r²SCAN shifted to the HSE06 gap + SOC run on C16H22O10Pb2 (space group No. 2) finished: direct-transition absorption onset at α = 1 × 10⁴ cm⁻¹ = 4.21 eV, calculated onset energy in excess of the band gap E_g = 0.02 eV, direct-transition absorption onset at α = 10 × 10⁴ cm⁻¹ = 4.67 eV, α at 589 nm (direct transitions only) = 0.00 per μm, ideal solar cell efficiency for a 0.5 μm thick absorber with direct absorption only = 0.0 %
r²SCAN+rVV10 shifted to the HSE06 gap run on C11H9FN2O3 (space group No. 2) finished: direct-transition absorption onset at α = 1 × 10⁴ cm⁻¹ = 4.42 eV, calculated onset energy in excess of the band gap E_g = 0.00 eV, direct-transition absorption onset at α = 10 × 10⁴ cm⁻¹ = 4.43 eV, α at 589 nm (direct transitions only) = 0.00 per μm, ideal solar cell efficiency for a 0.5 μm thick absorber with direct absorption only = 0.0 %